Calculated properties

## tetragonal Ti₂Ge (I4/mmm)
PBEsol+DMFT results
largest lasting moment of a d shell in the paramagnet: 0.096 μB
largest instantaneous moment of a d shell: 1.647 μB
mass enhancement of the quasiparticles: 1.180

## monoclinic PtPdIn (C2/m), +5.4% shear strain between [010] and [001]
PBEsol+DMFT results
largest lasting moment of a d shell in the paramagnet: 0.016 μB
largest instantaneous moment of a d shell: 0.695 μB
mass enhancement of the quasiparticles: 1.013